Compound & Symmetry & Case & Theory & Result \\
\hline
trigonal GeSi$_{3}$O$_{8}$ & P3m1, no. 156 & - & GGA-PBEsol & lattice constant a 5.338 Å; lattice constant c 8.742 Å; density 2.193 g/cm³; mean distance to the nearest neighbour 1.616 Å \\
CuCrHfSe4 & P2/m & -1% uniaxial strain along [001] & GGA-PBEsol & lattice constant a 6.251 Å; lattice constant b 3.681 Å; lattice constant c 11.80 Å; density 7.463 g/cm³; mean distance to the nearest neighbour 2.531 Å; shortest distance from Cu to its first shell of neighbours 2.473 Å \\
hexagonal RhCo & P$\bar{6}$m2, no. 187 & - & GGA-PBE & lattice constant a 2.660 Å; lattice constant c 4.199 Å; density 10.45 g/cm³; mean distance to the nearest neighbour 2.601 Å; shortest distance from Rh to its first shell of neighbours 2.601 Å; longest distance from Rh to its first shell of neighbours 2.660 Å \\
rhombohedral In$_{2}$PAs & R3m, no. 160 & - & GGA-PBE & lattice constant a 4.293 Å; lattice constant c 42.09 Å; density 4.976 g/cm³; mean distance to the nearest neighbour 2.612 Å \\